1. a free-standing (100) film of 8 cation layers cut from anatase (I41/amd) TiO2, 2×1 cell, with 4 H2O taken up on each face per 72 Å² cell: one-shot HSE06 on r2SCAN+rVV10 orbitals and geometries (remark: not checked against measurements; sensitive to the arrangement of H; one-shot gaps come out too wide in this compound; the k-mesh can miss a band edge) electron affinity (mean of both faces) 3.08 eV, calculated band gap (counting any surface states) 4.34 eV
2. Mo(111) slab with a (CH3)3CN adsorbate layer, supercell area of 1.55 nm²: rev-vdW-DF2 (remark: the surface itself rearranges; a forced packing, past saturation) work function (5.2 per nm²) 3.05 eV, mean Bader charge per adsorbate (5.2 per nm²) -0.92 e
3. Pca2₁ ZrO2 with 25% Ce on the cation sites, cell and ions relaxed to zero stress, single Zr24Ce8O64 SQS cell, single-domain state, 1 along the long axis, 3 along P measured from the fluorite phase: DFT-PBEsol (remark: not checked against measurements; the polar phase is strongly distorted) elastic constant C44 62 GPa, elastic constant C55 54 GPa, elastic constant C66 81 GPa
4. a-InZnO (In:Zn = 1:1), O atom (neighbours Zn at 1.96 Å (which has 4 O), In at 2.03 Å (5 O), In at 2.13 Å (5 O); 2.53 Å from the defect) at an O vacancy (charge +2; the missing O was bonded to 4 In; nearest metals In at 2.1 Å, In at 2.3 Å, In at 2.6 Å, In at 2.7 Å and Zn at 3.0 Å), broadening of 1 eV, energy axis shifted so the ZnO peak matches experiment: r2SCAN with a full core hole (remark: not checked against measurements; a learned potential made the glass; includes a lasting rearrangement of the glass) peak cross-section of the O K-edge absorption (1st of 3 peaks) 0.63 Mb, peak cross-section of the O K-edge absorption (2nd of 3 peaks) 0.83 Mb, peak cross-section of the O K-edge absorption (3rd of 3 peaks) 0.55 Mb
5. bare Ru(0001), reaction [C2H5O]* + RuCp2 → C5H5* + [C2H5O]Ru(C5H5) (RuCp2 = bis(cyclopentadienyl)ruthenium) at a full inhibitor layer of ethanol (bound by EtOH → C2H5O* + ½ H2; 5.7 per nm²), less one molecule per cell,, 1.57 nm² cell, gas at 10 Pa: transition-state theory on optB88-vdW//r2SCAN+rVV10 (remark: not checked against measurements; a lower path may exist; an inhibitor lifts off the surface, over an unknown barrier; from a constrained structure, not a true saddle; the separated products may be too high; with estimated vibrations) log10 of the net rate per site in s⁻¹, ignoring competing reactions (150 °C) -15.2, log10 of the net rate per site in s⁻¹, ignoring competing reactions (250 °C) -12.4, log10 of the net rate per site in s⁻¹, ignoring competing reactions (350 °C) -10.4
6. Al2RhLi in Fm-3m, after r2SCAN structural relaxation: LAK + Boltzmann transport with a constant mean free path (remark: the same calculation in r2SCAN missed its lab check) apparent carrier density from the size of the mean Hall coefficient at 295 K 10.5 ×10²² cm⁻³, Hall mobility at 295 K per nm of mean free path 0.709 cm²/(V s)
7. CoSi2 in Fm-3m, suspended (111)-oriented film, 3.07 nm in thickness,, 30 atomic layers thick, terminated on each side by Si 0.77 Å above the next Co plane before relaxation, ordered top-side N adsorption at 8.2×10¹⁴ atoms/cm²: PBEsol on rescaled r2SCAN geometries (remark: this method missed its lab check on elements' work functions) work function (mean of the top and bottom faces) 5.34 eV
8. amorphous InGaZnO4 of low density (5.24 g/cm³), metal with a share of the trapped electrons at an O vacancy (charge 0): LAK on r2SCAN geometries (remark: such values missed their lab check; a learned potential made the glass; some sites aren't minima in HSE06; some sites include a lasting rearrangement of the glass) size of the quadrupole coupling C_Q of ⁶⁷Zn (mean over 15 sites where that is Zn) 32.3 MHz, size of the quadrupole coupling C_Q of ⁶⁷Zn (lowest of 15 sites where that is Zn) 6.6 MHz, size of the quadrupole coupling C_Q of ⁶⁷Zn (highest of 15 sites where that is Zn) 47.7 MHz, scatter (1σ) of the size of the quadrupole coupling C_Q of ⁶⁷Zn (over 15 sites where that is Zn) 11.5 MHz, size of the quadrupole coupling C_Q of ⁶⁷Zn (mean over the 6 sites where it's bonded to 2 O) 42.2 MHz, size of the quadrupole coupling C_Q of ⁶⁷Zn (mean over the 8 sites where it's bonded to 3 O) 25.0 MHz
9. SiO2 on relaxed Si0.5Ge0.5(001), model's 3 Si atoms bonded to three O and one Ge in the Si0.5Ge0.5 in a stack: PBEsol on HSE06 geometries (remark: atoms' shifts narrowly missed their lab check; one small model of the interface; the alloy is an ordered stand-in; the frozen core made Si's shifts 12% too large in test molecules) mean initial-state Si 2p binding-energy shift (relative to the mean line inside the Si0.5Ge0.5) 1.15 eV, lowest initial-state Si 2p binding-energy shift (relative to the mean line inside the Si0.5Ge0.5) 0.93 eV, highest initial-state Si 2p binding-energy shift (relative to the mean line inside the Si0.5Ge0.5) 1.31 eV
10. the gas-phase reaction TaCl5 + H2 → TaHCl4 + HCl: transition-state theory on ωB97M(2)//PBE0-D3(BJ) (remark: not checked against measurements) log10 of the rate per molecule in s⁻¹ under 100 Pa of the co-reactant (200 °C) -8.8, log10 of the rate per molecule in s⁻¹ under 100 Pa of the co-reactant (300 °C) -6.5, log10 of the rate per molecule in s⁻¹ under 100 Pa of the co-reactant (400 °C) -4.9
11. gaseous Al(OAc)3, name: tris(acetato)aluminium: ωB97M-V//ωB97X-D3(BJ) (remark: the ion is at best metastable) C 2p share of the extra electron's orbital in the rearranged anion 49 %, O 2p share of the extra electron's orbital in the rearranged anion 27 %, C 2s share of the extra electron's orbital in the rearranged anion 7 %, H 1s share of the extra electron's orbital in the rearranged anion 6 %, Al 3p share of the extra electron's orbital in the rearranged anion 6 %, root-mean-square radius of the extra electron's orbital in the rearranged anion 1.6 Å
12. the gas-phase reaction RuCpEt(CO)2 + HF → RuCpF(CO)2 + C2H6: CCSD(T)//PBE0-D3(BJ) (remark: not checked against measurements) reaction enthalpy at 298 K 5.2 kJ/mol